Simulation summary

formula & space group & system & functional & remark & specific surface energy [J m⁻²] \\
\hline
cubic OsAl (210) & Pm-3m, No. 221 & - & r2SCAN & - & 2.8 \\
defect chalcopyrite ZnIn$_{2}$Te$_{4}$ (110) & - & - & r2SCAN & may be polar & 0.4 \\
hexagonal Y$_{5}$Pt$_{3}$ (10-10) & P6$_{3}$/mcm, No. 193 & - & r2SCAN & - & 1.2 \\
tetragonal MnCoAl$_{2}$ (102) & P4/mmm, No. 123 & - & r2SCAN & - & 1.9 \\
trigonal Fe$_{7}$Ni$_{2}$ (11-20) & P-3m1, No. 164 & - & r2SCAN & - & 2.4 \\
triclinic Ge$_{3}$Si$_{13}$ (001) & P1, No. 1 & - & r2SCAN & may be polar & 1.5 \\
SnGeTe2 & Pm & (10-1) surface & r2SCAN+rVV10 & - & 0.4 \\
trigonal NiAs$_{2}$O$_{6}$ (0001) & P-31m, No. 162 & - & r2SCAN & may be polar & 2.1 \\
monoclinic MgNiP$_{2}$O$_{7}$ (20-1) & C2, No. 5 & - & r2SCAN+U & - & 0.9 \\
hexagonal NaCd$_{2}$ (10-12) & P6/mmm, No. 191 & - & r2SCAN+rVV10 & - & 0.6 \\
tetragonal AgZnGaTe$_{3}$ (110) & I-42d, No. 122 & - & r2SCAN+rVV10 & - & 0.4 \\
orthorhombic Na$_{2}$SiS$_{3}$ (310) & Cmc2$_{1}$, No. 36 & - & r2SCAN+rVV10 & perhaps lowered by a distortion & 0.4 \\